formula	case	method	result
uncharged aqueous species [Zn(C₄H₄O₆)(H₂O)₅]	octahedral, singlet, ligand bound by 1 carboxyl O, protonated at alcohol O ×2; ligand, in any protonation state: L-tartrate	B3LYP-D4/C-PCM with 12 explicit outer waters	mean zinc–carboxyl oxygen bond length 2.147 Å; average Zn–Ow bond distance 2.132 Å; number of H-bonds donated by the solute to the outer waters 7; number of H-bonds accepted from outer-shell waters 7
[Zn(C₆H₄NO₂)(H₂O)₄]⁺ dissolved in water	octahedral, singlet, ligand bound by 1 carboxyl O and 1 ring N; ligand, in any protonation state: picolinate	B3LYP-D4/C-PCM with 12 explicit outer waters	mean zinc–carboxyl oxygen bond length 2.119 Å; mean length of the bonds between Zn and the ligand's endocyclic N 2.137 Å; average Zn–Ow bond distance 2.152 Å; number of H-bonds donated by the solute to the outer waters 8; number of H-bonds accepted from outer-shell waters 4